| Crystal | Space group | Case | Method | Conduction-band effective mass [m₀] |
|---|---|---|---|---|
| Sn3GeSi2N8 | C2 | +1.6% uniaxial strain parallel to [010] | WC | 0.19 |
| Ba2LaNbO6 | C2/m | -0.75% biaxial strain in the (010) plane | PBEsol | 0.77 |
| BaSrHf2O6 | P4/mmm | -0.8% biaxial strain in the (110) plane | RPBE | 0.49 |
| NaBiO2 | R-3m | - | LDA | 0.33 |